Simulation summary

Zr2Ni2Sn (Cmmm) was studied in AM05, where its formation energy per atom equals -0.59 eV atom⁻¹.

Fr2NaGaCl3F3 (Fmm2) was studied in PET-MAD-S 1.6 (machine-learned potential), where its formation energy per atom equals -2.42 eV atom⁻¹.

Within r²SCAN, α-PbO2-type SnO2 (Pbcn) is found to have a formation energy per atom of -1.85 eV atom⁻¹. Experiment gives SnO2 (cassiterite, P42/mnm) a formation enthalpy of -580.8 kJ/mol (298 K).

Within r²SCAN, MgSn4Se5 (C2/m) is found to have a formation energy per atom of -0.59 eV atom⁻¹.